Computed values

According to r2SCAN meta-GGA, ordered Sn0.5Si0.5O2 (space group I41/amd) has a G-modulus of 98 GPa and a tensile modulus of 256 GPa.
According to r2SCAN+rVV10, Na2AuBi intermetallic (space group Cmcm) has a G-modulus of 14 GPa and a tensile modulus of 37 GPa.
According to r2SCAN+rVV10, the samarium nickel antimonide Sm3Ni6Sb5 (space group P21/m) has a G-modulus of 39 GPa and a tensile modulus of 105 GPa.
According to r2SCAN+rVV10, the strontium calcium lead telluride SrCa2PbTe4 (space group P4/mmm) has a G-modulus of 25 GPa and a tensile modulus of 61 GPa.
According to r2SCAN meta-GGA, Cu2Sn2Si3P6 (space group I-42m) has a G-modulus of 36 GPa and a tensile modulus of 79 GPa.
According to r2SCAN meta-GGA, Pt13Ag3 (space group P-6m2) has a G-modulus of 61 GPa and a tensile modulus of 167 GPa.
According to r2SCAN meta-GGA, TlCuCd2Sb2Se2S4 (space group I-4) has a G-modulus of 13 GPa and a tensile modulus of 33 GPa.
According to r2SCAN+U, the copper zinc nickel oxide Cu2ZnNiO4 (space group C2/m) has a G-modulus of 63 GPa and a tensile modulus of 167 GPa.
According to r2SCAN meta-GGA, CoNi4 intermetallic (space group I4/m) has a G-modulus of 100 GPa and a tensile modulus of 261 GPa.
According to r2SCAN+U, LiMnF3 (space group P3c1) has a G-modulus of 18 GPa and a tensile modulus of 48 GPa.
According to r2SCAN+rVV10, CsTl3Sn4S6 (space group P-1) has a G-modulus of 8 GPa and a tensile modulus of 21 GPa.
According to r2SCAN+rVV10, Cs2Ag2Cu2TaVTe8 (space group P21) has a G-modulus of 10 GPa and a tensile modulus of 25 GPa.